{"formula": "SiO₂(101) (α-cristobalite, single SiOH: 4.9 nm⁻²)", "case": "N atom (in C12H33N4Ti; bonded to 2 C and Ti; N-C 1.45 to 1.46 Å, N-Ti 1.90 Å; one of 2 alike) of reacted Ti(NEtMe)4 (turned into C12H33N4Ti (with H from the slab, on O)), adsorbed at an areal density of 0.61/nm²", "xc": "r²SCAN ΔSCF on r²SCAN+rVV10 geometries", "remark": "its lab check passed, but had no case like this; other products may be lower", "N 1s core-electron binding energy (CEBE) from the adsorbate-free substrate's vacuum level on a scale anchored to one measured line [eV]": 402.93}
{"formula": "OH-terminated amorphous Al₂O₃ (7.2 OH nm⁻²)", "case": "N atom (bonded to 2 C, and to Al of the surface) of intact adsorbed pyridine, adsorbed at an areal density of 0.90/nm²", "xc": "HSE06 ΔSCF on r²SCAN+rVV10 geometries", "remark": "one small patch, and a learned potential made the glass; the surface is metastable, as it has a lower form", "N 1s core-electron binding energy (CEBE) from the adsorbate-free substrate's vacuum level on a scale anchored to one measured line [eV]": 405.61}
{"formula": "pristine p(2×2)-reconstructed Si(100) with buckled dimers", "case": "N atom (bonded to 2 C and Hf, and to Si of the surface; one of 2 alike) of intact adsorbed HfCp(NMe2)3, adsorbed at an areal density of 0.85/nm²", "xc": "r²SCAN ΔSCF on r²SCAN+rVV10 geometries", "remark": "its lab check passed, but had no case like this; partly dissociated, with a bond stretched by over 18%", "N 1s core-electron binding energy (CEBE) from the adsorbate-free substrate's vacuum level on a scale anchored to one measured line [eV]": 404.58}
{"formula": "β-Si₃N₄(0001) termination carrying 6.0 NH₂ + 6.0 NH per nm²", "case": "N atom (in ClH7HfN3Si; bonded to H, Si and Hf) of the adsorbed product of the step Hf-N-H* + SiH2Cl2 → Hf-N-SiH2Cl* + HCl (earlier: HfCl4 binds at N-H and loses Cl as HCl, then NH3 replaces the grafted group's Cl with NH2, releasing HCl (three times)), adsorbed at an areal density of 0.67/nm²", "xc": "PBEsol ΔSCF on r²SCAN+rVV10 geometries", "remark": "its lab check passed, but had no case like this; the product may have lower forms", "N 1s core-electron binding energy (CEBE) from the adsorbate-free substrate's vacuum level on a scale anchored to one measured line [eV]": 400.08, "ΔBE(N 1s) vs. the substrate peak [eV]": -0.47}
{"formula": "AlN(10-10) with coadsorbed NH₂ and H, one on each first-layer Al and N atom, respectively", "case": "surface N atom (bonded to 3 Al, and to Hf of the adsorbate; 1.8 Å below the adsorbate-free surface's top heavy atom) beside the adsorbed product of the step N-H* + N-Hf(NH2)3* → (N)2Hf(NH2)2* + NH3 (earlier: HfCl4 binds at N-H and loses Cl as HCl, then NH3 replaces the grafted group's Cl with NH2, releasing HCl (three times)), adsorbed at an areal density of 1.08/nm²", "xc": "r²SCAN ΔSCF on r²SCAN+rVV10 geometries", "remark": "its lab check passed, but had no case like this; the product may have lower forms", "N 1s core-electron binding energy (CEBE) from the adsorbate-free substrate's vacuum level on a scale anchored to one measured line [eV]": 400.58, "ΔBE(N 1s) vs. the substrate peak [eV]": -0.29, "initial-state term of ΔE_B(N 1s) relative to the substrate line [eV]": -0.28, "final-state term of ΔE_B(N 1s) relative to the substrate peak [eV]": -0.01}
{"formula": "Si0.5Ge0.5(100)-(2×1), with one H on each dimer atom", "case": "N atom (in N2, which has no bond to the surface; bonded to N; one of 2 alike) of reacted N2O (split into N2 (with no bond to the surface) and O (on Si)), coverage 0.82 per nm²", "xc": "r²SCAN ΔSCF on r²SCAN+rVV10 geometries", "remark": "one random arrangement of the alloy; other products may be lower; less sure, as electrons probably drifted into a level that the hole pulls down; a charge-transfer final state, so the main line may lie higher", "N 1s core-electron binding energy (CEBE) from the adsorbate-free substrate's vacuum level on a scale anchored to one measured line [eV]": 405.79}
{"formula": "TiN(111) covered by 2/3 ML O + 1/3 ML OH, both on the N sites that continue the bulk lattice", "case": "N atom (in C4H12N, which has no bond to the surface; bonded to 3 H and C; donating 2 H bonds to O) of reacted BuNH2 (turned into C4H12N (with H from the slab, with no bond to the surface)), adsorbed at an areal density of 1.08/nm²", "xc": "RPBE ΔSCF on r²SCAN+rVV10 geometries", "remark": "its lab check passed, but had no case like this; an idealized termination; other products may be lower; the hole is probably overscreened in this small cell; a charge-transfer final state, so the main line may lie higher", "N 1s BE (vs. E_F, one-point calibration to experiment) [eV]": 402.23, "ΔBE(N 1s) vs. the substrate peak [eV]": 5.01}
{"formula": "Ru(0001)-(2×2) with 0.25 ML of O in hcp sites", "case": "N atom (in NH2; bonded to 2 H, and to 2 Ru of the surface) of the adsorbed product of the step NH3 → NH2* + H* (NH3 dissociates at a bond to H), adsorbed at an areal density of 0.99/nm²", "xc": "RPBE ΔSCF on r²SCAN+rVV10 geometries", "remark": "the product may have lower forms", "N 1s BE (vs. E_F, one-point calibration to experiment) [eV]": 398.02}
{"formula": "gaseous (tert-butylimido)tris(dimethylamido)tantalum (Ta(NtBu)(NMe2)3)", "case": "N atom (bonded to C and Ta), isolated, in vacuum", "xc": "HSE06 ΔSCF on r²SCAN+rVV10 geometries", "remark": "its lab check passed, but lacked some of these elements", "N 1s XPS binding energy on the vacuum scale with single-line experimental calibration [eV]": 401.76, "XPS chemical shift of N 1s vs. N bonded to 3 H in NH₃(g) [eV]": -3.76}
{"formula": "OH-terminated amorphous HfO₂ (6.7 OH nm⁻²)", "case": "N atom (bonded to 2 H and C, and to Hf of the surface) of intact adsorbed BuNH2, adsorbed at an areal density of 0.84/nm²", "xc": "HSE06 ΔSCF on r²SCAN+rVV10 geometries", "remark": "its lab check passed, but had no case like this; one small patch, and a learned potential made the glass", "N 1s core-electron binding energy (CEBE) from the adsorbate-free substrate's vacuum level on a scale anchored to one measured line [eV]": 404.57}
{"formula": "gaseous tris(dimethylamino)phosphine (P(NMe2)3)", "case": "N atom (bonded to 2 C and P; one of 3 alike), isolated, in vacuum", "xc": "RPBE ΔSCF on r²SCAN+rVV10 geometries", "N 1s XPS binding energy on the vacuum scale with single-line experimental calibration [eV]": 403.88, "XPS chemical shift of N 1s vs. N bonded to 3 H in NH₃(g) [eV]": -1.64}
{"formula": "structurally distorted (100)-oriented cubic TaN with a bare surface", "case": "N atom (in C3H10NSi; bonded to H and Si, and to Ta of the surface) of reacted SiMe3(NHSiMe3) (split into C3H10NSi (on Ta) and C3H9Si (on Ta)), adsorbed at an areal density of 0.65/nm²", "xc": "RPBE ΔSCF on r²SCAN+rVV10 geometries", "remark": "its lab check passed, but had no case like this; the thin slab distorts; the surface is metastable, as it has a lower form; the slab is probably too thin, so it may be 0.4 eV off; other products may be lower", "N 1s BE (vs. E_F, one-point calibration to experiment) [eV]": 397.26, "ΔBE(N 1s) vs. the substrate peak [eV]": -1.19}
{"formula": "GaN(10-10) with coadsorbed NH₂ and H, one on each first-layer Ga and N atom, respectively", "case": "surface N atom (bonded to H and Ga, and to Mo of the adsorbate; 0.1 Å above the adsorbate-free surface's top heavy atom) beside the adsorbed product of the step N-H* + MoO2Cl2 → N-MoO2Cl* + HCl, adsorbed at an areal density of 1.01/nm²", "xc": "PBEsol ΔSCF on r²SCAN+rVV10 geometries", "remark": "its lab check passed, but had no case like this; the product may have lower forms", "N 1s core-electron binding energy (CEBE) from the adsorbate-free substrate's vacuum level on a scale anchored to one measured line [eV]": 401.61, "ΔBE(N 1s) vs. the substrate peak [eV]": 0.38}
{"formula": "(110) surface of molybdenum with a 2×1 superstructure of oxygen in threefold hollows at half-monolayer coverage", "case": "N atom (bonded to N and C, and to 2 Mo of the surface) of intact adsorbed benzotriazole, adsorbed at an areal density of 0.89/nm²", "xc": "RPBE ΔSCF on r²SCAN+rVV10 geometries", "remark": "its lab check passed, but had no case like this", "N 1s BE (vs. E_F, one-point calibration to experiment) [eV]": 399.64}
{"formula": "O-covered Ir(111) (0.25 ML, fcc sites, 2×2)", "case": "N atom (bonded to N) of intact adsorbed N2, adsorbed at an areal density of 0.98/nm²", "xc": "r²SCAN ΔSCF on r²SCAN+rVV10 geometries", "N 1s BE (vs. E_F, one-point calibration to experiment) [eV]": 398.98}
{"formula": "gaseous 1,3-diisopropyltriazene (Htriaz)", "case": "N atom (bonded to 2 N), isolated molecule", "xc": "PBEsol ΔSCF on r²SCAN+rVV10 geometries", "N 1s XPS binding energy on the vacuum scale with single-line experimental calibration [eV]": 406.37, "XPS chemical shift of N 1s vs. N bonded to 3 H in NH₃(g) [eV]": 0.85}